| compound | system | theory | remark | result |
|---|---|---|---|---|
| amorphous Si₃₆O₇₅H₆ cell representing SiO₂ with one OH per six silicon atoms | reaction Si-O + CH3OH → Si-OCH3 + H-O of one molecule with one Si-O bond, at one 1.61 Å bond picked for a low product, with the attacked Si bonded to 4 O, and the leaving O to 2 Si at an angle of 141° to the bond | PBE0-D3(BJ) on r2SCAN+rVV10 geometries | the glass is a bond-switching model | theoretical gap of the cell at Γ (before the molecule comes) 8.18 eV; theoretical gap of the cell at Γ (with the molecule beside it, before it reacts) 7.81 eV; theoretical gap of the cell at Γ (at the transition state) 7.94 eV; theoretical gap of the cell at Γ (in the product) 7.54 eV |
| amorphous WO₃ network | reaction W-O + H2O → W-OH + H-O of one molecule with one W-O bond, at one 1.83 Å bond picked as typical, with the attacked W bonded to 6 O, and the leaving O to 2 W at an angle of 112° to the bond | PBE0-D3(BJ) on r2SCAN+rVV10 geometries | a learned potential made the glass; its cells are open ones, with large voids | theoretical gap of the cell at Γ (before the molecule comes) 4.34 eV; theoretical gap of the cell at Γ (with the molecule beside it, before it reacts) 4.31 eV |